DFT results

gas-phase dissociation La(NH2)(OEt)2⁻ → La(NH2)(OEt) + OEt⁻ by ωB97M-V//ωB97X-D3(BJ) (remark: not checked against measurements) -> fragmentation energy at 0 K 3.45 eV
bare Cu(111) surface, Co atom (bonded to 4 C, and to 3 Cu of the surface; one of 2 alike) of intact adsorbed dicobalt hexacarbonyl tert-butylacetylene, coverage 0.67 per nm² by PBEsol ΔSCF on r²SCAN+rVV10 geometries (remark: not checked against measurements; partly dissociated, with a bond stretched by over 18%; less sure for a transition metal in a compound) -> core-level Co 2p3/2 binding-energy shift (relative to Co bonded to 5 C and Co in gaseous CCTBA, after adding the adsorbate-free surface's work function) -2.52 eV
amorphous gallium zinc oxide with an atomic Ga:Zn ratio of 1:1, O atom (bonded to 2 Ga and 1 Zn; 3.40 Å from the defect) at interstitial H (charge +1; as a hydroxyl; nearest metals Ga at 2.4 Å, Zn at 2.6 Å, Ga at 2.7 Å, Zn at 2.9 Å and Ga at 3.1 Å) by r2SCAN (remark: not checked against measurements; a learned potential made the glass; without the cell's charged background, about 0.2 eV higher per unit of positive charge; with the core hole its sign may differ) -> initial-state ΔBE(O 1s) vs. the O mean in the defect-free film -0.21 eV, change in the atom's initial-state O 1s binding energy on introducing the defect 0.14 eV
gaseous BH(NiPr2), name: (diisopropylamido)hydridoboron by ωB97M-V//ωB97X-D3(BJ) (remark: not checked against measurements) -> adiabatic electron affinity 0.04 eV
SiC (F4̄3m), substitutional Mg on the Si site at a perfect screw dislocation, Burgers vector 1/2⟨110⟩, line along ⟨110⟩, core structure: glide set, reconstructed with a double period, one defect per 12.3 Å of line by r2SCAN (remark: not checked against measurements) -> core-site defect level (0/-1) above bulk Ev 0.90 eV, core-site defect level (-1/-2) above bulk Ev 1.58 eV, bulk defect level (+1/0) above Ev 0.21 eV, bulk defect level (0/-1) above Ev 0.53 eV, bulk defect level (-1/-2) above Ev 1.00 eV
bare Mo(110), band of the C-C stretch of CH bonded to two C and Mo (mixed with the bend of CH bonded to two C and Mo; bend of CH bonded to two C and two Mo; the 3rd highest in wavenumber of 3 such; one mode per cell) at the reacting site after the step aniline → NHPh* + H* (aniline dissociates at a bond to H), 1.1 nm² cell by PBEsol (remark: not checked against measurements; the product may have lower forms) -> infrared intensity I⊥ (per cell, field perpendicular to the surface plane) 0.0 km/mol
H interstitial near the amorphous HfO₂/monolayer WSe₂ interface, 0.3 Å into the monolayer WSe2 from interface 2, bonded to 1 O at charge +1, bonded to 1 Se at charge -1, Fermi level at the VBM of monolayer WSe2, against H2 molecules by r²SCAN+rVV10 (remark: one site in one model; not checked against measurements) -> defect formation energy in charge state 0 1.86 eV, defect formation energy in charge state -1 2.90 eV
the aqueous cleavage of the Si-As bond of SiF3-AsH2 (a cluster model of arsenic-doped silicon) by HF2⁻, 3 further explicit waters, etchant at 1 mol/L, associative path by ωB97M-V/C-PCM//B3LYP-D4 (remark: this method missed its lab check; no saddle was found, so a constrained structure stands in for it) -> ΔG_TS1 relative to the sum of the isolated reactants (Si–F bond making, T = 25 °C) 39.8 kJ mol⁻¹
the reaction Mo(OH)Cl4* → MoCl4* + OH* on Si-terminated Mo5Si3(110) by optB88-vdW//rev-vdW-DF2 (remark: the same calculation in rev-vdW-DF2 missed its lab check) -> transition-state energy relative to the adsorbed reactant 0.26 eV
W on the Si site at the (131) twin boundary in C54 TiSi₂, most stable site, one solute atom per 0.73 nm², with a the shortest axis and c the longest by r2SCAN -> minimum W-Si distance from the solute 2.42 angstrom, minimum W-Ti distance from the solute 2.72 angstrom, q_Bader of the W solute -0.13 e, site volume of the W solute from Voronoi tessellation 14.8 Å3
diffusion of the pair of substitutional O and a vacancy on N sites along the (10-12) twin boundary in WC-type TaN by RPBE (remark: not checked against measurements; not relaxed in its magnetic state) -> E_seg relative to the same defect in bulk TaN (negative = bound) -2.82 eV
pristine Al(111), band of the symmetric C-H stretch of CH3 bonded to Al (one mode per cell) at the reacting site after the step SiMe3* → SiMe2* + Me* (earlier: SiMe3(NMe2) dissociates at its bond to NMe2), 1.1 nm² cell by PBEsol (remark: not checked against measurements; the product may have lower forms) -> infrared intensity I⊥ (per cell, field perpendicular to the surface plane) 7.2 km/mol